{"compound": "Cs2MgNiCl6", "space_group": "P-3m1, no. 164", "method": "r2SCAN+U+rVV10 shifted to the HSE06 gap", "long-wavelength refractive index": 1.72, "ε_∞": 2.96, "index of refraction n for 589 nm light": 1.74, "long-wavelength Δn": 0.013, "birefringence value (Δn) at λ = 589 nm": 0.014, "Abbe number V_d": 45}
{"compound": "Bi4Cu4S9", "space_group": "Pnma", "method": "r2SCAN shifted to the HSE06 gap", "long-wavelength refractive index": 3.42, "ε_∞": 11.7, "index of refraction n for 589 nm light": 4.52, "long-wavelength Δn": 0.218, "birefringence value (Δn) at λ = 589 nm": 0.324, "direct-transition absorption onset at α = 1 × 10⁴ cm⁻¹ [eV]": 1.77}